DFT results

r2SCAN run on TiAlSn (space group P4/nmm) (remark: the magnetic order is undecided) finished: largest local moment = 0.11 μ_B, net magnetization = 0.03 T, absolute value of the spin polarization at E_F = 16 %, energy by which FM order is favored over the best competing order = 0.0 meV per magnetic atom
r2SCAN run on TiTa2Au (space group P4/nmm), (001) surface finished: r2SCAN energy change on adsorption of H2O without dissociation = -0.30 eV
r2SCAN run on Rb2HfGeO5 (space group Cmcm) finished: r2SCAN electronic dielectric constant = 3.44
r2SCAN run on AuGaAl (space group F-43m) finished: volumetric mass density = 8.90 g/cc, E_hull (compound itself excluded from the hull) = 3 meV atom⁻¹, cohesive energy = 3.64 eV per atom, Fermi-level density of states = 0.28 per eV per atom